[RPBE-D3(0) on r²SCAN+rVV10 geometries] one O2 molecule on free-standing graphene with a six-atom hole (one ring) (remark: r2SCAN+rVV10 missed its lab check on the few such cases measured; one such state, which may not be the lowest): energy relative to the free gas (dissociated and chemisorbed) = -9.26 eV